First-principles data

When substitutional Zr on the Ti site in Ti2CN [R-3m, No. 166] (dopant: Zr, 25%) is calculated with PBE, the density of states within about 0.4 eV of the Fermi level is 0.310 states/eV per atom.
We ran r2SCAN on FeCuCo2Mn2Ni2 [P4mm, No. 99] and found that its largest spin moment on one atom is 3.463 μB.
When the (0001) surface of C40 VSi2 [P6422] (8.4 Å film) is calculated with PBEsol, the density of states within about 0.2 eV of the Fermi level is 0.673 states/eV per atom, the spin polarisation near the Fermi level is -6.96 % and the largest spin moment on one atom is 0.826 μB.
When a neutral vacancy on the Pd sublattice in Li2CdPd [Fm-3m, No. 225] (32-site supercell, all Δμ = 0 relative to the elemental phases) is calculated with WC (remark: doubtful: it includes the strain energy of another functional's geometry), the defect formation energy is 1.32 eV.
When the (11-20) facet of CdPbSSe [R3m, No. 160] (8.2 Å thick layer) is calculated with PBE (remark: doubtful: it includes the strain energy of another functional's geometry), the surface energy is 0.20 J/m².
When substitutional P on the S site (next to 3 Cd and 1 Zn) in Cd2Zn2S3Se [P3m1, No. 156] (dopant: P, 8.33%) is calculated with AM05 (remark: doubtful: the moment doesn't fit the electron count, so bands are partly filled on this k-mesh), the net spin moment of the cell is 0.556 μB and the largest spin moment on one atom is 0.219 μB.
When GaP (F-43m) is measured, the ionisation energy is 6 eV (approximate). We ran revPBE on the (11-20) facet of wurtzite gallium phosphide (11.6 Å thick layer) and found that its ionization potential is 5.37 eV.
We ran rev-vdW-DF2 on a sheet of MoReSe4 [Cm] (1 layer) and found that its density of states within about 0.2 eV of the Fermi level is 0.425 states/eV per atom.
We ran PBE+D3(BJ) on a free-standing 2D crystal of BiSbTe3 [R3m, No. 160] (N = 3 layers) and found that its cleavage energy is 0.47 J/m².
When the (010) facet of HfTiS4 [Cmmm, No. 65] (12.6 Å thick layer) is calculated with r2SCAN, the surface energy is 0.38 J/m².
We ran revPBE on the (111) facet of fluorite-type cobalt disilicide [Fm-3m, No. 225] (15.3 Å thick layer) and found that its computed band gap is 0.00 eV.
When the (110) facet of CaH2 (calcium hydride) [Fm-3m, No. 225] (5.7 Å thick layer) is calculated with PBEsol, the electron affinity is 1.84 eV.